Computed values

Crystal & Symmetry & Theory & N_4d(E$_{F}$) of Y in states/(eV·Y atom) & N_4s(E$_{F}$) of Ga in states/(eV·Ga atom) & N_4p(E$_{F}$) of Ga in states/(eV·Ga atom) \\
\hline
YMgGa$_{2}$ & P4/mmm, #123 & r2SCAN meta-GGA & 0.49 & 0.029 & 0.23 \\